First-principles data

AlZn2AgLa4 (space group R-3m) / DFT (r2SCAN) / E_f: -0.32 eV atom⁻¹
Fe2NiTe2 (space group Ibam), sheet, 1 layer / BEEF-vdW (remark: doubtful: it includes the strain energy of another functional's geometry) / E_f: 0.01 eV atom⁻¹
Ca4ZnAl (space group P4/mmm) / OFR2 (remark: doubtful: it includes the strain energy of another functional's geometry) / E_f: -0.15 eV atom⁻¹
Au2Rh2Sr4CN (space group I4/mmm) / GAM / E_f: -0.24 eV atom⁻¹
TiHf2N2 (space group C2/m) / WC (remark: doubtful: it includes the strain energy of another functional's geometry) / E_f: -1.80 eV atom⁻¹
RhRu5 (space group R32) / hybrid DFT (HSE06) (remark: doubtful: it includes the strain energy of another functional's geometry) / E_f: 0.02 eV atom⁻¹
WCrB8 (space group Pmmm) / RPA@r2SCAN / E_f: -0.17 eV atom⁻¹
Ni8PtCo2 (space group C2/m) / hybrid DFT (HSE06) (remark: doubtful: it includes the strain energy of another functional's geometry) / E_f: -0.10 eV atom⁻¹
Ti3Cr2N5 (space group Immm) / PET-OMat-S (machine-learned potential) / E_f: -1.24 eV atom⁻¹
RuI3 (space group R-3) / TM (remark: doubtful: it includes the strain energy of another functional's geometry) / E_f: -0.34 eV atom⁻¹ [experiment: RuI3 (phase not stated): formation enthalpy = -65.7 kJ/mol (298 K)]
ordered Mo0.5W0.5PO4F (space group P-1) / WC (remark: doubtful: it includes the strain energy of another functional's geometry) / E_f: -2.09 eV atom⁻¹
HfY2N3 (space group I4/mmm) / PET-OMAD-S (machine-learned potential) / E_f: -1.90 eV atom⁻¹
ordered In0.8Ga0.2Te0.8Se0.2 (space group Imm2) / hybrid DFT (HSE06) (remark: doubtful: it includes the strain energy of another functional's geometry) / E_f: -0.33 eV atom⁻¹
PdPt5 (space group P4/mmm) / r2SCAN+SOC (remark: doubtful: it includes the strain energy of another functional's geometry) / E_f: -0.01 eV atom⁻¹
Sc2YLa3O6 (space group C2/m) / DFT (r2SCAN) / E_f: -3.11 eV atom⁻¹
Ni8Hf (space group I4/mmm) / hybrid DFT (HSE06) (remark: doubtful: it includes the strain energy of another functional's geometry) / E_f: -0.18 eV atom⁻¹